First-principles data

Crystal  Space group  Case  Theory  Remark  Log10 of the solubility in He atoms per host atom (100 °C)  Log10 of the solubility in He atoms per host atom (400 °C)  Log10 of the solubility in He atoms per host atom (800 °C)
Cu  Fm-3m  interstitial He, under 1 bar of He, if no compound forms  DFT-r2SCAN  not checked against measurements  -62.5  -37.1  -25.4